crystal, case, functional, remark, result
free-standing (-111) slab of monoclinic (P21/c) HfO2 with 6 cation layers, "clean film with 2 La on the Hf sublattice and 1 O vacancy per cell (A = 44 Å²), La in the cation layer nearest the vacuum", one-shot HSE06 on r2SCAN+rVV10 orbitals and geometries, not checked against measurements, solution energy (taking up hexagonal La2O3 and giving off monoclinic HfO2) -0.563 eV per La
unsupported 6-cation-layer Hf0.5Zr0.5O2 (101) slab cleaved from the tetragonal P42/nmc phase, "indexed on a 3.6 × 3.6 × 5.2 Å cell, Hf and Zr in alternate planes, bare, doped with 1 La for Hf and 1 interstitial H per 45 Å² cell, dopants in the middle layers", LDA on r2SCAN+rVV10 geometries, not checked against measurements; the doped film is only metastable, solution energy (taking up hexagonal La2O3 and H2O and giving off monoclinic HfO2) 0.055 eV per La; magnitude of the change on doping in the vacuum-level step 0.33 eV